First-principles data

amorphous InGaZnO4 of low density (5.53 g/cm³), O atom (bonded to 2 Ga and 1 Zn; 2.64 Å from the defect) at an O vacancy holding two H (charge +2; as one H on metal and a hydroxyl; the missing O was bonded to 1 In, 1 Ga and 1 Zn; nearest metals Zn at 1.9 Å, In at 2.1 Å, Ga at 2.7 Å, Zn at 3.4 Å and Zn at 3.4 Å) by r2SCAN (remark: not checked against measurements; a learned potential made the glass; without the cell's charged background, about 0.2 eV higher per unit of positive charge; with the core hole its sign may differ) => ΔEB(O 1s, initial state) with respect to the pristine-film O average 0.87 eV, O 1s binding energy shift in the initial-state approximation, relative to the same atom without the defect 0.34 eV